DFT results

Q: What does LDA give for L10 AgPd (P4/mmm)?
A: The theoretical band gap Eg is 0.00 eV.

Task: estimate the r2SCAN result for In2GaN3 (I4/mmm).
Answer: mh* (harmonic average over directions) 0.875 m_0